B33 HfNi | PET-OMAD-S (machine-learned potential) | bulk modulus K 146 GPa
Hf2PtSSe5 (P3m1, no. 156) | r²SCAN | calculated lowest direct bandgap 1.324 eV
AlNb6Ta (Cmmm, no. 65) | GGA-PBEsol | θ_D from elastic constants 312.2 K
ordered Mg0.5Zn0.5Se0.75Te0.25 (Cm, no. 8) | TASK | m_e* 0.23 mₑ